First-principles data

Q: What does GGA-PBEsol give for In$_{\mathrm{Zn}}$ in Sc-Rh-Zn-Sn compound Sc$_{2}$Rh$_{4}$ZnSn [R-3m, no. 166] (1 in every 4 substituted)?
A: The N(E) within ~0.4 eV of E$_{F}$ is 0.422 states/eV per atom.

Task: estimate the HSE result for Ni$_{\mathrm{Fe}}$ (site 2 of 3) in Fe-Co compound Fe$_{3}$Co [C2/m, no. 12] (1 in every 24 substituted).
Answer: N(E) within ~0.4 eV of E$_{F}$ 0.298 states/eV per atom, spin polarization near the Fermi level -33.78 %, total magnetic moment per cell 79.49 μ_B and maximum spin magnetic moment on a single atom 3.047 μ_B

Q: What does HSE give for Li$_{\mathrm{Pt}}$ (next to 3 Pt and 3 Te) in platinum telluride (Pt$_{2}$Te$_{3}$) [C2/m, no. 12] (1 in every 12 substituted)?
A: The N(E) within ~0.4 eV of E$_{F}$ is 0.285 states/eV per atom.

Q: What does LDA give for Va$_{\mathrm{Ti}}^{0}$ in Ti$_{2}$V$_{8}$GeSi$_{5}$ [P1, no. 1] (32-atom simulation cell)?
A: The N(E) within ~0.4 eV of E$_{F}$ is 0.819 states/eV per atom.

Q: What does LDA give for B$_{\mathrm{i}}^{0}$ in Ag-Zn-Al compound Ag$_{2}$Zn$_{3}$Al$_{2}$ [C2/m, no. 12] (28-atom simulation cell)?
A: The N(E) within ~0.4 eV of E$_{F}$ is 0.314 states/eV per atom.

Task: estimate the GFN1-xTB (tight binding) result for Va$_{\mathrm{B}}^{0}$ (next to 2 N) in B$_{3}$NPAs [Cm, no. 8] (24-atom simulation cell).
Answer: N(E) within ~0.4 eV of E$_{F}$ 0.217 states/eV per atom

Task: estimate the HSEsol result for the Y-Nb-Ir compound Y$_{2}$NbIr$_{3}$ [P6$_{3}$/mmc, no. 194].
Answer: N(E) within ~0.4 eV of E$_{F}$ 0.517 states/eV per atom

Q: What does HSE give for Hg$_{\mathrm{Zn}}$ in Zr-Zn-In compound Zr$_{4}$Zn$_{2}$In$_{5}$ [P2/m, no. 10] (25% Hg substitution)?
A: The N(E) within ~0.4 eV of E$_{F}$ is 0.333 states/eV per atom.

Q: What does v2-sregTM give for vanadium ruthenium germanide (V$_{12}$RuGe$_{3}$) [Pmmm, no. 47]?
A: The N(E) within ~0.4 eV of E$_{F}$ is 0.988 states/eV per atom.

Task: estimate the GGA-PBEsol result for titanium gallium silicide (Ti$_{2}$GaSi$_{2}$) [C2/m, no. 12].
Answer: N(E) within ~0.4 eV of E$_{F}$ 0.529 states/eV per atom

Q: What does EV93 give for H$_{\mathrm{i}}^{0}$ in Rh-Zn compound RhZn$_{15}$ [P312, no. 149] (48-atom simulation cell)?
A: The N(E) within ~0.4 eV of E$_{F}$ is 0.218 states/eV per atom.

Q: What does LDA give for Va$_{\mathrm{Co}}^{0}$ in a sheet of cobalt platinum selenide (CoPtSe$_{4}$) (36-atom simulation cell)?
A: The N(E) within ~0.4 eV of E$_{F}$ is 0.615 states/eV per atom.

Q: What does mTASK give for Va$_{\mathrm{Sr}}^{0}$ (site 2 of 2) in strontium titanium iron oxide (Sr$_{3}$TiFe$_{2}$O$_{9}$) [P-3m1, no. 164] (45-atom simulation cell)?
A: The N(E) within ~0.4 eV of E$_{F}$ is 0.165 states/eV per atom, the spin polarization near the Fermi level is 11.28 %, the total magnetic moment per cell is 22.04 μ_B and the maximum spin magnetic moment on a single atom is 4.003 μ_B.

Task: estimate the r²SCAN result for lanthanum ruthenium silicide (LaRuSi$_{2}$) [P2$_{1}$/m, no. 11].
Answer: N(E) within ~0.4 eV of E$_{F}$ 0.394 states/eV per atom

Task: estimate the SOGGA11 result for Cu3Au-type ScIr$_{3}$.
Answer: N(E) within ~0.4 eV of E$_{F}$ 0.901 states/eV per atom

Q: What does r²SCAN give for Hf$_{\mathrm{Nb}}$ in niobium platinum silicide (NbPtSi) [Pnma, no. 62] (1 in every 8 substituted)?
A: The N(E) within ~0.4 eV of E$_{F}$ is 0.506 states/eV per atom.

Task: estimate the r2SCAN+SOC result for the Mg-Ni-In compound MgNiIn$_{5}$ [P4/mmm, no. 123].
Answer: N(E) within ~0.4 eV of E$_{F}$ 0.402 states/eV per atom

Task: estimate the r²SCAN result for Lu$_{\mathrm{Zr}}$ in scandium zirconium fluoride (ScZrF$_{6}$) [Fm-3m, no. 225] (1 in every 4 substituted).
Answer: N(E) within ~0.4 eV of E$_{F}$ 0.547 states/eV per atom

Task: estimate the GGA-PBEsol result for Si$_{\mathrm{Bi}}$ in rock salt LuBi [Fm-3m, no. 225] (12.5% Si substitution).
Answer: N(E) within ~0.4 eV of E$_{F}$ 0.245 states/eV per atom

Q: What does HSE give for cubic ReO$_{3}$?
A: The N(E) within ~0.4 eV of E$_{F}$ is 0.197 states/eV per atom.

Q: What does r²SCAN give for Ni$_{\mathrm{Co}}$ (site 8 of 9) in Co-Ag compound Co$_{9}$Ag$_{7}$ [P3m1, no. 156] (3.7% Ni substitution)?
A: The N(E) within ~0.4 eV of E$_{F}$ is 0.661 states/eV per atom, the spin polarization near the Fermi level is -60.05 %, the total magnetic moment per cell is 49.33 μ_B and the maximum spin magnetic moment on a single atom is 1.995 μ_B.

Task: estimate the LDA result for Va$_{\mathrm{Rh}}^{0}$ in iridium rhodium cobalt oxide (IrRh$_{2}$CoO$_{8}$) [Cmmm, no. 65] (24-atom simulation cell).
Answer: N(E) within ~0.4 eV of E$_{F}$ 0.632 states/eV per atom, spin polarization near the Fermi level 0.11 % and maximum spin magnetic moment on a single atom 0.364 μ_B

Q: What does HSE12 give for the Mg-Pt-Au compound Mg$_{7}$Pt$_{2}$Au$_{2}$ [Imm2, no. 44]?
A: The N(E) within ~0.4 eV of E$_{F}$ is 0.258 states/eV per atom.

Task: estimate the HSE result for Cd_Au in TmNi4Au [#216] (site fraction 1/4) (remark: doubtful: the cells may be in different spin or electronic states, so their differences needn't come from the stated change).
Answer: N(E) within ~0.4 eV of E$_{F}$ 0.660 states/eV per atom, spin polarization near the Fermi level -75.17 %, total magnetic moment per cell 13.29 μ_B and maximum spin magnetic moment on a single atom 1.494 μ_B

Q: What does r²SCAN give for Mn$_{\mathrm{Ta}}$ in Ti-Ta-Ru-Co compound TiTaRuCo [Pmmm, no. 47] (1 in every 8 substituted)?
A: The N(E) within ~0.4 eV of E$_{F}$ is 0.481 states/eV per atom, the spin polarization near the Fermi level is 48.88 %, the total magnetic moment per cell is 16.42 μ_B and the maximum spin magnetic moment on a single atom is 3.868 μ_B.

Task: estimate the LDA result for As$_{\mathrm{Cu}}$ in L12 PdCu$_{3}$ [Pm-3m, no. 221] (3.7% As substitution).
Answer: N(E) within ~0.4 eV of E$_{F}$ 0.313 states/eV per atom

Q: What does r²SCAN give for Va$_{\mathrm{Pt}}^{0}$ (site 4 of 4) in Mg-Pt-Ni compound Mg$_{2}$Pt$_{9}$Ni [P4/mmm, no. 123] (48-atom simulation cell)?
A: The N(E) within ~0.4 eV of E$_{F}$ is 0.812 states/eV per atom, the spin polarization near the Fermi level is -11.83 % and the maximum spin magnetic moment on a single atom is 1.071 μ_B.

Q: What does r²SCAN give for Va$_{\mathrm{Cu}}^{0}$ in Nb-Pt-Cu compound NbPtCu [P-6m2, no. 187] (36-atom simulation cell)?
A: The N(E) within ~0.4 eV of E$_{F}$ is 0.595 states/eV per atom.

Task: estimate the GGA-PBEsol result for Sr$_{\mathrm{Ca}}$ (9-fold site) in Ca-Cu-Cd compound Ca$_{5}$Cu$_{2}$Cd [Fmmm, no. 69] (1 in every 20 substituted).
Answer: N(E) within ~0.4 eV of E$_{F}$ 0.708 states/eV per atom

Q: What does mBEEF give for La2Pd2Al3GaGe2 [C2]?
A: The N(E) within ~0.4 eV of E$_{F}$ is 0.252 states/eV per atom.

Task: estimate the GGA-PBEsol result for Hf$_{\mathrm{Nb}}$ in Mg-Nb-Ir compound MgNb$_{2}$Ir$_{2}$ [P4/mbm, no. 127] (1 in every 12 substituted).
Answer: N(E) within ~0.4 eV of E$_{F}$ 0.640 states/eV per atom

Task: estimate the HSE result for a neutral Rh-on-Zn antisite in BaRh2Zn [R3m] (32-atom cell).
Answer: N(E) within ~0.4 eV of E$_{F}$ 0.538 states/eV per atom